DFT results

* pristine Ir(111), surface Ir atom (bonded to 2 H and 9 Ir; level with the adsorbate-free surface's top heavy atom) beside reacted trisilylamine (split into H3NSi3 (on Ir) and 6 × H (on Ir)), areal coverage of 0.98 per square nanometer: PBEsol ΔSCF on r2SCAN+rVV10 geometries (remark: its lab check passed, but had no case like this; other products may be lower) Ir 4f7/2 core-electron binding energy (CEBE) from EF on a scale anchored to one measured line 60.35 eV, ΔEB(Ir 4f7/2) relative to the substrate line -0.45 eV